Computed values

compound  symmetry  functional  net magnetization [μB per atom]
CoAm₂S₂O₁₄Te₂  P1̄  r²SCAN+U  0.43
Fe₃MnZr₄  P4/mmm  DFT-r2SCAN  0.62
Zn₃Ni₆V  P2₁/m  DFT-r2SCAN  0.00
Ta₂FeSe₄  C2/m  DFT-r2SCAN  0.00
VZrCa₂O₆  C2/m  r²SCAN+U  0.00
GaNi₂SbO₆  R3  r²SCAN+U  0.00
TcCoCl₆  C2/m  r²SCAN+U+rVV10  0.00
Ga₂Pd₃Mn  P2/m  DFT-r2SCAN  0.00
Li5AmO6  C2/m  DFT-r2SCAN  0.17
UCuPb₂S₅  Cmc2₁  DFT-r2SCAN  0.00
CuLi₃B₃O₇  P1̄  DFT-r2SCAN  0.00
La3CuO6  Cmc21  DFT-r2SCAN  0.20